With GGA-PBEsol, we obtain for Mg$_{3}$Sn$_{2}$Se$_{2}$Te$_{3}$ [C2/m, #12] a calculated bandgap energy of 0.16 eV.